Simulation summary

Cu2ReCl6 in P-3 | r2SCAN | modulus of rigidity 6 GPa | Young's modulus 15 GPa
Na15CuMo8O32 in R-3m | r2SCAN | modulus of rigidity 27 GPa | Young's modulus 72 GPa
K4Cu3NiS5 in Pm | r2SCAN | modulus of rigidity 7 GPa | Young's modulus 18 GPa
Pt2ZnAl2Si in I-42d | PBEsol | modulus of rigidity 27 GPa | Young's modulus 77 GPa
Al5V5O20·H2O in P1 | r2SCAN | modulus of rigidity 18 GPa | Young's modulus 39 GPa
LaLu3Cr6O24 in C2 | r2SCAN | modulus of rigidity 28 GPa | Young's modulus 76 GPa
ordered Hf0.5Ti0.5Ru in Fm-3m | r2SCAN | modulus of rigidity 108 GPa | Young's modulus 277 GPa
KZnAs in P6_3/mmc | r2SCAN | modulus of rigidity 26 GPa | Young's modulus 64 GPa
KIn2 in Imma | r2SCAN+rVV10 | modulus of rigidity 13 GPa | Young's modulus 34 GPa
PtBiSb in P213 | r2SCAN+rVV10 | modulus of rigidity 50 GPa | Young's modulus 130 GPa
Ba2SiS4 in Pnma | r2SCAN | modulus of rigidity 16 GPa | Young's modulus 43 GPa
Ho5Pt4 in Pnma | r2SCAN | modulus of rigidity 19 GPa | Young's modulus 55 GPa
La2Ta2O7Cl2 in C2/m | r2SCAN | modulus of rigidity 59 GPa | Young's modulus 155 GPa
LiMoO3 in P-1 | r2SCAN+rVV10 | modulus of rigidity 43 GPa | Young's modulus 113 GPa
CaCu3Al2 in P6/mmm | r2SCAN | modulus of rigidity 48 GPa | Young's modulus 124 GPa
La17ScZn18Si18 in P-62m | r2SCAN | modulus of rigidity 61 GPa | Young's modulus 146 GPa